First-principles data

Q: What does r²SCAN+D3(BJ) give for F2HP in P2_12_12_1 (under biaxial strain of -1% in the (001) plane)?
A: The hole effective mass (harmonic mean over directions) is 1.089 m0, the energy relative to the unstrained structure is 0.746 meV/atom and the average in-plane normal stress (+ tensile, − compressive) is -0.349 GPa.

Task: estimate the DFT (PBEsol) result for monoclinic ZrO2 in P21/c (+1.2% shear strain between [010] and [001]) (remark: doubtful: the differences between the cells may be largely numerical noise or rounding).
Answer: hole effective mass (harmonic mean over directions) 2.381 m0

Task: estimate the DFT (PBE) result for BaSrHf2O6 in P4/mmm (remark: doubtful).
Answer: hole effective mass (harmonic mean over directions) 1.242 m0

Q: What does DFT (PBEsol) give for a 2D form of BiSbTe3 (biaxial strain ε_∥ = +1.5%)?
A: The hole effective mass (harmonic mean over directions) is 0.578 m0.

Q: What does DFT (PBEsol) give for ZrWO5 in Pmn21 (+1.2% biaxial strain in the (010) plane)?
A: The hole effective mass (harmonic mean over directions) is 2.655 m0, the energy relative to the unstrained structure is 4.323 meV/atom and the average in-plane normal stress (+ tensile, − compressive) is 4.191 GPa.

Q: What does DFT (PBEsol) give for AlGaPSb in I-4m2?
A: The hole effective mass (harmonic mean over directions) is 0.140 m0, the VRH shear modulus G is 37.38 GPa, the Young's modulus (Voigt–Reuss–Hill average) is 94.34 GPa, the highest phonon frequency at q = 0 for the cell used in the calculation is 381.3 cm^-1, the energy relative to the Pmm2 ordering is -0.400 meV/atom and the polycrystalline Poisson's ratio ν (Hill average) is 0.262.

Q: What does PBE+D3(BJ) give for Br2CuF2Sb in Pmn2_1 (remark: doubtful)?
A: The hole effective mass (harmonic mean over directions) is 2.081 m0.

Q: What does DFT (PBE) give for InN3ScY in P-3m1 (under biaxial strain of -0.75% in the (0001) plane)?
A: The hole effective mass (harmonic mean over directions) is 0.426 m0, the energy relative to the unstrained structure is 1.903 meV/atom and the average in-plane normal stress (+ tensile, − compressive) is -2.983 GPa.

Q: What does r2SCAN meta-GGA give for Al2AsSb in P3m1?
A: The hole effective mass (harmonic mean over directions) is 0.262 m0.

Task: estimate the DFT (PBEsol) result for InN6Sc5 in C2/m.
Answer: hole effective mass (harmonic mean over directions) 0.390 m0

Q: What does DFT (PBEsol) give for Ga2In3N5 in C2/m (remark: doubtful: the gap is so narrow that the bands may be inverted)?
A: The hole effective mass (harmonic mean over directions) is 0.565 m0.

Q: What does DFT (PBEsol) give for AlGaInO6Sc in Cm (under biaxial strain of -0.75% in the (001) plane) (remark: doubtful)?
A: The hole effective mass (harmonic mean over directions) is 4.591 m0.

Task: estimate the SCAN result for Ge3Se3SnTe in Pm (+5.4% shear deformation between [100] and [010]) (remark: doubtful: the gap is so narrow that the bands may be inverted).
Answer: hole effective mass (harmonic mean over directions) 0.254 m0

Task: estimate the DFT (PBEsol) result for BaLaAlO4 in I4mm.
Answer: hole effective mass (harmonic mean over directions) 1.195 m0, VRH shear modulus G 71.66 GPa, Young's modulus (Voigt–Reuss–Hill average) 185.0 GPa, C11 235.8 GPa and C12 101.8 GPa

Q: What does r2SCAN meta-GGA give for Al3BGa2N6 in Cm?
A: The hole effective mass (harmonic mean over directions) is 0.704 m0.

Task: estimate the DFT (PBE) result for AsIn8P7 in Cm (under biaxial strain of -2% in the (010) plane).
Answer: hole effective mass (harmonic mean over directions) 0.118 m0, energy relative to the unstrained structure 8.026 meV/atom and average in-plane normal stress (+ tensile, − compressive) -2.410 GPa

Task: estimate the DFT (PBE) result for CsLaO6Zr2 in Amm2 (-3% [010] uniaxial strain).
Answer: hole effective mass (harmonic mean over directions) 1.427 m0, energy relative to the unstrained structure 8.931 meV/atom and stress along the uniaxial loading direction (positive for tension) -6.394 GPa

Task: estimate the PBE+D3(BJ) result for MgSn3Cd2O6 in P4mm (at 4.5 GPa) (remark: doubtful: the gap is so narrow that the bands may be inverted).
Answer: hole effective mass (harmonic mean over directions) 0.693 m0

Task: estimate the r²SCAN+rVV10 result for Sn2SSe in Amm2 (on the lattice of Pb2SSe) (remark: doubtful).
Answer: hole effective mass (harmonic mean over directions) 0.241 m0

Q: What does r²SCAN+rVV10 give for Bi4Pb7Se13 in C2/m (+1% strain along [100], no Poisson relaxation)?
A: The hole effective mass (harmonic mean over directions) is 0.821 m0.

Task: estimate the PBE+D3 result for cubic Li2S.
Answer: hole effective mass (harmonic mean over directions) 0.711 m0

Task: estimate the DFT (PBE) result for Cd2SSe in P3m1.
Answer: hole effective mass (harmonic mean over directions) 0.290 m0

Q: What does DFT (PBEsol) give for a 2D form of GeSb2Te4?
A: The hole effective mass (harmonic mean over directions) is 0.225 m0 and the mean 2D Young's modulus is 89.18 N/m.

Q: What does DFT (PBE) give for AlBiFe2O6 in R3 (-2.4% (0001) biaxial strain, out-of-plane dimension fixed)?
A: The hole effective mass (harmonic mean over directions) is 1.781 m0, the maximum site-projected spin moment is 3.467 μ_B, the energy relative to the unstrained structure is 18.31 meV/atom and the average in-plane normal stress (+ tensile, − compressive) is -10.62 GPa.